Simulation summary

Q: What does HSE give for B on Al's site next to Mg on Al's site in wurtzite AlN (space group P63mc) (charge +1, spin 1, about Cs symmetry, nucleus: Al with 4 N at 1.86 to 1.90 Å, 1.9 Å from the atom with the most spin, mean of 2 alike)?
A: The aluminum-27 nuclear quadrupole coupling eQV_zz/h is 4.09 MHz, the asymmetry of the EFG tensor is 0.58, the local spin population from Voronoi analysis is 0.003 electrons, the PAW-sphere s spin population of the atom is -0.003 electrons, the local p-channel spin population (PAW-sphere projection) is -0.003 electrons and the d contribution to the site's PAW-sphere spin magnetisation is 0.005 electrons.